DFT results

compound & symmetry & method & calculated bandgap [eV] \\
\hline
La6Pd13Zn4 & Im-3m & r²SCAN & 0.00 \\